Simulation summary

Calculations on perovskite KTaO3 ((111) film at +2% biaxial strain, space group Cm, pseudocubic axes a ≤ b ≤ c, single domain at 0 K and fixed strain) with LDA (remark: the same calculation in r2SCAN+rVV10 missed its lab check; functionals disagree on how polar it is; the cell is polar, so this may be a frozen ferroelectric's response; r2SCAN+rVV10 missed a lab check of how strain shifts anatase's soft mode; the soft mode is very sensitive to the pseudopotentials) yield an induced OOP polarization at 1 MV/cm (dielectrically softer sense) of 16.59 μC/cm2 and a capacitive energy density at 1 MV/cm (E ⊥ film plane, softer bias direction) of 6.24 J/cm³.